Simulation summary

1. Si(nPr)Cl3 adsorbed on α-cristobalite SiO2(101) with 2.4 OSiMe3 and 2.4 OH per nm², molecularly adsorbed at 0.61 per nm²: ωB97M-V//r²SCAN+rVV10 (remark: not checked against measurements; one of several forms of this termination) adsorption energy E<sub>ads</sub> (negative = exothermic) -0.67 eV
2. Ge(100)-(2×1):H with one H per dimer atom, reaction Ge-H* + SiH3Cl → Ge-SiH2Cl* + H2, slab cell with a surface area of 1.28 nm²: ωB97M-V//r²SCAN+rVV10 (remark: r2SCAN+rVV10 missed its lab check on barriers) transition-state energy relative to the adsorbed state 2.29 eV, transition-state level, with the zero of energy at the separated reactants 1.94 eV
3. 4H-SiC(000-1) with all other sites capped by H, reaction Cl* + H* → HCl(g) (recombinative desorption) at two neighbouring top atoms (C-Cl and C-H), lateral cell area of 0.98 nm²: HSE06-D3(BJ)//r²SCAN+rVV10 (remark: r2SCAN+rVV10 missed its lab check on barriers; the saddle may be that of another motion) overall barrier height, largest energy difference between any state and a later, higher one, counting desorption 3.69 eV
4. a single Ni adatom on Si(100)-(2×1), with one H on each dimer atom, including any reaction with the surface: r²SCAN+rVV10 (remark: this method missed its lab check; an atom lies within the surface; it reacts with the surface, and a lower structure may well be missing) adsorption energy relative to the isolated gas-phase atom (positive = exothermic) 4.18 eV